At the r²SCAN+rVV10 level, ZrTi3Ni4In2Sb2 [C2] (remark: doubtful: it includes the strain energy of another functional's geometry) shows a ΔH_mix relative to Ti2Ni2InSb (I-42d) and Zr2Ni2InSb (I-42d) of 13.61 meV/atom.